| crystal | system | method | remark | result |
|---|---|---|---|---|
| O interstitial near the o-Hf₀.₅Zr₀.₅O₂(100)/a-SiO₂ interface | 0.8 Å into the amorphous SiO2 from interface 2, bonded to 1 O + 1 Si at charge +2, bonded to 1 Hf + 2 Si at charge -2 | HISS | one site in one model; the same calculation in HSE06 missed its lab check | transition level above valence band of orthorhombic Hf0.5Zr0.5O2 (+1/0) 2.02 eV |
| O vacancy near the interface of orthorhombic Hf₀.₅Zr₀.₅O₂(100) on amorphous Al₂O₃ | 5.1 Å into the amorphous Al2O3 from interface 2, at a site bonded to 3 Al | HSE | one site in one model; a metastable level; this method missed its lab check | transition level above valence band of orthorhombic Hf0.5Zr0.5O2 (+1/0) 3.20 eV; transition level below conduction band of orthorhombic Hf0.5Zr0.5O2 (+1/0) 2.37 eV; transition level above valence band of amorphous Al2O3 (+1/0) 2.91 eV; transition level below conduction band of amorphous Al2O3 (+1/0) 2.53 eV |